{"formula": "MoW₄ (1 0 0)", "sg": "C2/m", "case": "19.3 Å thick layer", "xc": "EAM (force field)", "surface energy σ [J m⁻²]": 3.1}
{"formula": "AsGa₅P₄ (112̄0)", "sg": "R3m", "case": "3.9 Å thick layer", "xc": "PBEsol", "surface energy σ [J m⁻²]": 0.7}